Calculated properties

Co3Ni3Cu (P63/m); DFT-PBEsol; cell volume per atom 10.5 Å3/atom
Cu4Sn3Pb5 (P-43m); DFT-PBEsol; compression modulus 63 GPa
Sc3SbSe2 (C2/c), (010)-oriented surface, 17.6 Å thick; DFT-PBEsol; WF 3.81 eV
Hf2WAl3 (R-3m); DFT-r2SCAN; cell volume per atom 17.4 Å3/atom